DFT results

r2SCAN meta-GGA run on stack of monoclinic HfO2(010) between W(110) electrodes, interface-1 (remark: one small model of the interface) finished: area-normalized count of W–Hf bonds linking electrode and oxide = 6.6 per nm², avg. W-Hf bond length, electrode-to-dielectric bonds = 3.27 angstrom, area-normalized count of W–O bonds linking electrode and oxide = 12.2 per nm², avg. W-O bond length, electrode-to-dielectric bonds = 2.13 angstrom